formula & symmetry & method & result \\
\hline
Ba16Mn7ZrO32 & C2/m & r2SCAN+U & mean atomic volume 14.9 Å^3/atom \\
HgP & R-3m & r²SCAN & hydrogenic donor ionization energy ED 6.5 meV; effective Bohr radius of a hydrogenic donor 52.4 angstrom; total (electronic + ionic) dielectric constant ε0 for screening of a point charge 20.8 \\